DFT results

SevenNet-0 (machine-learned potential) run on In2GaAlN4 [Aem2, no. 39] finished: volume = 13.5 Å³ per atom